Ca3La3Au4 (No. 38)
functional: r2SCAN meta-GGA
remark: metallic, and in good metals electrons carry most of the heat
B/G: 4.47
speed of longitudinal sound waves: 2.96 km/s
shear sound velocity: 1.23 km/s
average speed of sound: 1.39 km/s
Debye temperature: 135 K
minimum lattice contribution to the thermal conductivity: 0.32 W/m·K

NaPb2MoF8 (No. 10)
functional: HSE06 hybrid DFT
calculated smallest direct band-gap energy E_g,dir: 3.49 eV